Calculated properties

With HSE06 hybrid DFT, we obtain for a nearest-neighbor Cu_{Zn}–Mg_{Zn} pair in wurtzite ZnO (P63mc) (charge 0, spin 1/2, about C1 symmetry, nucleus: Cu with 4 O at 1.89 to 2.04 Å, part of the defect and with the most spin) (remark: not checked against measurements) a nuclear quadrupole coupling constant e²qQ/h of ⁶³Cu of -148 MHz and an EFG asymmetry parameter η of 0.62. With PBEsol on HSE06 geometries, we obtain for La on Al's site next to interstitial Cu in α-Al2O3 (R-3c) (charge 0, spin 1/2, about C1 symmetry, nucleus: Cu with 3 O at 1.95 to 2.00 Å and 1 Al at 2.17 Å, part of the defect and with the most spin) (remark: not checked against measurements; this charge is never the stable one) a nuclear quadrupole coupling constant e²qQ/h of ⁶³Cu of 8.17 MHz. Calculations on a nearest-neighbor Ga_{Si}–Cu_{i} pair in α-quartz SiO2 (charge +1, spin 1/2, about C1 symmetry, nucleus: Cu with 4 O at 1.85 to 2.37 Å, part of the defect and with the most spin) with r²SCAN on HSE06 geometries (remark: not checked against measurements) yield a nuclear quadrupole coupling constant e²qQ/h of ⁶³Cu of 61.3 MHz. With PBEsol on HSE06 geometries, we obtain for a nearest-neighbor C_{O}–Cu_{i} pair in monoclinic HfO2 (charge 0, spin 1/2, on the O site with 4 Hf at a mean 2.20 Å, about C1 symmetry, nucleus: Cu with 1 C at 1.87 Å, 2 O at 1.91 to 1.98 Å and 3 Hf at 2.59 to 2.72 Å, part of the defect, 1.87 Å from the atom with the most spin) (remark: not checked against measurements; the sign means little, as η is near 1) a nuclear quadrupole coupling constant e²qQ/h of ⁶³Cu of 36.8 MHz.